{"compound": "L12 Al3Sc(111) / one sheet of h-BN / L12 Al3Sc(111) junction", "system": "listed from the bottom up, matched at 3:16:3 surface cells, each crystal's close-packed rows turned from the last one's by 30° then 30°, the two leads aligned, taking the sheet's zigzag rows", "method": "r2SCAN + Landauer transport", "remark": "this method missed its lab check on sharp joins of pure metals; an idealized interface", "resistance-area product [fΩ m²]": 31.8, "electron reflection coefficient R (mean) [%]": 94.5, "ballistic Landauer conductance per unit area [×10¹⁵ S/m²]": 0.02977}
{"compound": "reaction (CH3)2NNH2* → N(CH3)2* + NH2* on Ir(111) precovered with 2.5 Me-amd per nm²", "system": "1.61 nm² cell, Me-amd: N,N'-dimethylacetamidinate", "method": "optB88-vdW//rev-vdW-DF2", "remark": "the same calculation in rev-vdW-DF2 missed its lab check on clean surfaces' barriers; any barrier to entering the layer is left out", "transition-state energy referenced to the vapour-phase reactant [eV]": -0.90}
{"compound": "amorphous In-Ga-Zn-O (In:Ga:Zn = 10:1:1)", "system": "O atom (bonded to 3 In at 2.03 to 2.12 Å), sample 5, generated by quenching, no defect introduced", "method": "HSE06 on r2SCAN geometries", "remark": "such values missed their lab check; a learned potential made the glass", "nuclear quadrupole coupling constant C_Q of ¹⁷O [MHz]": 4.90}
{"compound": "HfO₂ (amorphous, 6.7 surface F per nm²)", "system": "Cl atom (bonded to Mo; one of 2 alike) of intact adsorbed MoO2Cl2, at a coverage of 0.84/nm²", "method": "r2SCAN on r2SCAN+rVV10 geometries", "remark": "one small patch, and a learned potential made the glass; the surface is metastable, as it has a lower form; at best metastable, as a reacted form is lower; less sure, as electrons probably drifted into a level that the hole pulls down", "net Bader charge of the core-ionized chlorine atom, core-hole charge included [e]": 0.15, "adsorbate Bader electron gain in the core-hole state (overstates charge transfer)": 0.26}
{"compound": "freestanding anatase (I41/amd) TiO₂ (101) slab with 6 cation layers", "system": "2 × 1 lateral supercell, no passivation, Ta_Ti ×1 and N_O ×1 per 39 Å² cell, dopants in the outermost cation plane", "method": "r2SCAN+rVV10", "remark": "this method missed its lab check", "energy of segregation from the centre of the film (negative if favourable) [eV per Ta]": -0.286}
{"compound": "(101) surface of α-cristobalite SiO₂ with 4.9 Q³ silanols/nm²", "system": "band of the rock of CH3 bonded to N (the 2nd highest in wavenumber of 3 such; 2 modes per cell) at the reacting site after the step O-Mo(NMe2)3* → O-MoH(NMe2)2* + MeN=CH2 (earlier: Mo(NMe2)4 binds at O-H and loses NMe2 as HNMe2), 1.6 nm² per periodic cell", "method": "DFT-PBEsol", "remark": "not checked against measurements; the product may have lower forms", "IR band intensity per simulation cell (electric field along the surface normal) [km/mol]": 2.0}
{"compound": "clean GaN(101̄0) surface", "system": "C atom (bonded to H, N and C; one of 2 alike) of intact adsorbed pyridine, at a coverage of 1.01/nm²", "method": "HSE06 ΔSCF on r2SCAN+rVV10 geometries", "remark": "not checked against measurements; less sure, as electrons probably drifted into a level that the hole pulls down", "C 1s CLS vs. C bound to H, N and another C in gas-phase C5H5N [eV]": 0.10}
{"compound": "surface reaction SiH₂Cl₂_ad → SiHCl₂_ad + H_ad on Si-terminated WSi₂(112) (tetragonal phase) in the presence of 14.5 coadsorbed O per nm²", "system": "slab cell with a surface area of 1.24 nm²", "method": "harmonic transition-state theory on RPBE//rev-vdW-DF2", "remark": "the layer has a lower arrangement that the search missed; the barrier may be too high, as the path starts above the reactants' lowest state; the surface itself rearranges; the layer rearranges into a higher form than its reference, and a lower one may exist; may include a further rebuilding of the surface", "log10 γ (reaction probability per gas-phase collision with the surface, no blocking by the layer, 300 °C)": -31.1}
{"compound": "CH3C(CH2)(CH3)N adsorbed on Si-terminated Mo3Si(110) precovered with 14.8 Si per nm²", "system": "1.35 nm² cell", "method": "r2SCAN+rVV10//rev-vdW-DF2", "remark": "the same calculation in rev-vdW-DF2 missed its lab check on clean surfaces; the surface itself rearranges; an adsorbed state may be short-lived; the layer has a lower arrangement that the search missed", "ΔEf (vs. CH₄(g), NH₃(g), H₂(g)) [eV]": 2.46, "ΔΔE_ads vs. clean surface (positive = weaker binding) [eV]": -0.17}
{"compound": "HCl* dissociation to Cl* + H* on Si-terminated NiSi₂(111) at a preadsorbed Ni density of 15.6 nm⁻²", "system": "slab cell with a surface area of 1.15 nm²", "method": "rev-vdW-DF2", "remark": "this method missed its lab check on clean surfaces' barriers; it binds differently on the clean surface", "ΔETS relative to the clean surface (gas-phase reference for both) [eV]": -0.40}
{"compound": "isolated Ir adatom on monolayer WS₂ under 3% biaxial tensile strain", "method": "transition-state theory on r2SCAN+rVV10", "remark": "this method missed its lab check on barriers", "hopping rate per path in the easiest direction at 25 °C [s⁻¹]": 1.1e-07, "hopping rate per path in the easiest direction at 100 °C [s⁻¹]": 0.0011, "hopping rate per path in the easiest direction at 250 °C [s⁻¹]": 41, "hopping rate per path in the easiest direction at 400 °C [s⁻¹]": 14000}
{"compound": "Si–Si bond scission in SiH(OH)₂-SiH₃ (Si cluster model) by aqueous F⁻ in the presence of NH₄⁺", "system": "3 more waters included explicitly, 1 mol dm⁻³ etchant with its components already associated, proceeds associatively", "method": "ωB97M-V/SMD//B3LYP-D4", "remark": "this method missed its lab check", "reactant complex (RC) electronic energy relative to infinitely separated reactants [kJ mol⁻¹]": -53.5, "ΔE‡_el (separated reactants → TS1, Si-F bond formation) [kJ mol⁻¹]": -32.7, "ΔEel (separated reactants → INT1 adduct) [kJ mol⁻¹]": -46.3, "second-transition-state electronic energy ΔE measured from the isolated reactants (Si–Si bond scission) [kJ mol⁻¹]": -15.9, "ΔE_elec of INT2 (bond broken, new group on the center) vs. separated reactants [kJ mol⁻¹]": -33.3, "ΔE(TS3, H transfer) relative to isolated reactants [kJ mol⁻¹]": -24.0}
{"compound": "gas-phase EI fragmentation pathway Si₂Br₆ + e⁻ → SiBr₃SiBr₂ + Br⁺ + 2e⁻", "system": "parent molecule: hexabromodisilane", "method": "CCSD(T)//ωB97X-D3(BJ)", "remark": "not checked against measurements", "0 K thermochemical limit for the reaction [eV]": 15.44}
{"compound": "amorphous In-Ga-Zn-O (In:Ga:Zn = 2:1:1)", "system": "O atom (bonded to 4 In; 3.69 Å from the defect) at interstitial H (charge -1; as a hydroxyl; nearest metals Zn at 2.6 Å, In at 2.7 Å, In at 3.0 Å, In at 3.1 Å and In at 3.1 Å)", "method": "DFT-r2SCAN", "remark": "such values missed their lab check; a learned potential made the glass; metals trap two of the electrons, and in HSE06 such forms are almost never as stable as charge +1; includes a lasting rearrangement of the glass", "nuclear quadrupole coupling constant C_Q of ¹⁷O [MHz]": -2.48, "EFG asymmetry parameter η": 0.24}
{"compound": "reaction Ni(acac)2* → Ni(CH3C(O)CHC(CH2)O)(acac)* + H* on Ni/Si-terminated NiSi(111) precovered with 3.9 CH3 per nm²", "system": "1.54 nm² cell, acac: acetylacetonate", "method": "harmonic transition-state theory on RPBE//rev-vdW-DF2", "remark": "may be too fast, as any rise to the separated fragments isn't counted; the reactant is unbound in this method, so this means little", "log10(kf/s⁻¹) at 200 °C": 0.6, "log10(kf/s⁻¹) at 300 °C": 2.8, "log10(kf/s⁻¹) at 400 °C": 4.3}
{"compound": "amorphous In-Ga-Zn-O (In:Ga:Zn = 4:1:1)", "system": "In atom (with a share of the trapped electrons; neighbours O at 2.10, 2.14 and 2.15 Å; nearest metal Zn at 2.63 Å; 2.47 Å from the defect) at interstitial H (charge -1; as a hydroxyl; nearest metals Zn at 2.4 Å, In at 2.5 Å, Zn at 2.7 Å, In at 2.8 Å and In at 3.0 Å)", "method": "DFT-r2SCAN", "remark": "a learned potential made the glass; it may ionize in a larger cell; metals trap two of the electrons, and in HSE06 such forms are almost never as stable as charge +1", "ns(defect) − ns(no defect) within the same atom's sphere": 0.21}